When the (001) surface of Zr3Cu4Al2 in C2/m (14.1 Å film) is calculated with r²SCAN, the mean distance to the closest neighbouring atom is 2.524 Å, the geometric slab thickness excluding atomic radii is 11.87 Å and the minimum atomic pair distance r$_{min}$ is 2.374 Å.
We ran PBEsol on Al$_{5}$MnRh$_{6}$ in Cmmm and found that its N(E) within ~0.4 eV of E$_{F}$ is 0.257 states/eV per atom, its spin polarisation in the vicinity of the Fermi level is 15.85 %, its shear modulus (VRH average) is 111.9 GPa, its Hill-averaged Young's modulus is 285.2 GPa, its maximum local spin moment is 3.662 μB and its Poisson's ratio from the Hill-averaged bulk and shear moduli is 0.275.